DFT results

Sn3S (space group R-3c) was studied in r2SCAN, where its E_f equals 0.1 eV atom⁻¹.
Within MACE-MPA-0 (machine-learned potential), Y3CoNi2 (space group P4/mmm) is found to have a cell volume per atom of 19 Å^3/atom.
Within TASK, NaLi2MoF6 (space group R-3) (ε_[0001] = -3%, uniaxial) is found to have a magnetic moment of 0.3 μB/atom.
Within RPA@r²SCAN, SrCaO2 (space group I41/amd) is found to have an E_f of -3.1 eV atom⁻¹.